| formula | method | highest phonon frequency as q → 0 including the nonanalytic term [cm⁻¹] |
|---|---|---|
| chalcopyrite copper iron sulfide | PBEsol+U, on the crystal relaxed again in that, with a U of 3.5 eV on Fe | 372 |